Computed values

Calculations on Pt3IrAl4 (space group R3) with PET-OMat-S (machine-learned potential) yield a compression modulus of 190 GPa.

Calculations on Hg2ZnS3 (space group I-4m2) with GGA-PBEsol yield a Hill-averaged shear modulus GH of 20.17 GPa, a modulus of elasticity (Hill average) of 54.87 GPa, a c11 of 97.21 GPa, a c12 of 38.97 GPa, a c13 of 58.32 GPa and a c33 of 83.70 GPa.

With r²SCAN, we obtain for tetragonal Mg2CdZnO4 (space group P4/mmm) a hole eff. mass (directional harmonic avg.) of 0.676 m_0, a Hill-averaged shear modulus GH of 85.78 GPa, a modulus of elasticity (Hill average) of 219.3 GPa, a c11 of 260.0 GPa and a c12 of 119.3 GPa.

Calculations on orthorhombic NaLaZr2O6 (space group Pmma) (+3.6% biaxial strain in the (010) plane) with rev-vdW-DF2 yield a theoretical bandgap of 3.4 eV.